With DFT-HSE06, we obtain for the Tc_Mg defect in B1 magnesium oxide (charge +3, spin 1, about D4h symmetry, nucleus: Mg with 6 O at 2.03 to 2.18 Å, 3.06 Å from the atom with the most spin, mean of 8 alike) a quadrupole coupling eQVzz/h of ²⁵Mg of -2.85 MHz, a field-gradient asymmetry η of 0.55, a net spin on the atom (in its Voronoi cell) of 0.003 electrons and a net s spin on the atom (in its PAW sphere) of 0.001 electrons.